With PET-OMAD-S+D3(BJ) (machine-learned potential), we obtain for 2H-WSSe (-1% isotropic strain within the (0001) plane) a cell volume per atom of 17.3 Å³ per atom.
Calculations on monoclinic AlGaNAs (Pc) with DFT-PBE yield a cell volume per atom of 17.9 Å³ per atom.
Calculations on monoclinic In₈P₃As₅ (Pm) (Pm configuration, 46% heteroatomic pairs) with LAK yield a me* of 0.06 m_e.
With DFT-PBEsol, we obtain for Y2ScAlN4 (R-3m) an enthalpy of formation of -1.68 eV atom⁻¹.
With PET-OMat-S (machine-learned potential), we obtain for cubic LaAlO3 (Pm-3m) (+1% biaxial strain in the (001) plane) an E_strain of 2.316 meV per atom and a mean in-plane stress (negative in compression) of 3.328 GPa.
Calculations on ZnGeO3 (Cm) with MACE-MPA-0 (machine-learned potential) yield a cell volume per atom of 11.4 Å³ per atom.
Measurements on unstrained BaTiO3 (perovskite, P4mm) find a band gap of 3.3 eV (approximate). Calculations on tetragonal BaTiO₃ (P4mm) (+2% isotropic strain within the (001) plane) with DFT (r2SCAN) yield a calculated VBM–CBM gap of 2.11 eV.
With PBE+D4, we obtain for In2NSb (R3m) a DOS near EF (about ±0.2 eV) of 0.419 states/eV per atom.
With DFT-PBEsol, we obtain for rhombohedral TaTi₄C₅ (R3̄m) (+1.5% isotropic strain within the (0001) plane) a DOS near EF (about ±0.2 eV) of 0.215 states/eV per atom, an E_strain of 8.189 meV per atom and a mean in-plane stress (negative in compression) of 8.559 GPa.
Calculations on orthorhombic Ga₂AlAs₃ (C222) with DFT-PBE yield a theoretical density of 4.571 g/cm³, an average nearest-neighbour interatomic distance of 2.484 angstrom, a lattice parameter a of 5.744 angstrom, a b-axis length of 17.23 angstrom and a lattice parameter c of 5.743 angstrom.
Calculations on Pd5Hg (P3m1) (-0.5% biaxial strain in the (11-20) plane) with DFT-PBE yield a cell volume per atom of 16.3 Å³ per atom.
Calculations on rhombohedral InAlGa₂O₆ (R3) with hybrid DFT (HSE06) yield a calculated VBM–CBM gap of 4.44 eV.
Calculations on monoclinic MnFe₃Co₄ (Cm) (+2.4% isotropic strain within the (001) plane) with RPBE yield a total magnetic moment per atom of 2.22 μ_B/atom.
With DFT-PBE, we obtain for hexagonal SrCuP (P6₃/mmc) a cell volume per atom of 21.1 Å³ per atom.
Calculations on monoclinic Sn₇Si (Cm) (+1.5% isotropic strain within the (001) plane) with DFT-PBEsol yield a DOS near EF (about ±0.2 eV) of 0.086 states/eV per atom, an E_strain of 3.645 meV per atom and a mean in-plane stress (negative in compression) of 1.161 GPa.
Experimentally, SrTiO3 (Pm-3m) has a density of 5.11 g/cm³ (theoretical full density) and a = 3.905 Å (cubic perovskite, bulk). Calculations on cubic SrTiO3 (Pm-3m) with DFT (LDA) yield a theoretical density of 5.334 g/cm³, an average nearest-neighbour interatomic distance of 2.085 angstrom, a lattice parameter a of 3.851 angstrom and an average distance from the Sr site to its 12 nearest neighbors of 2.723 angstrom.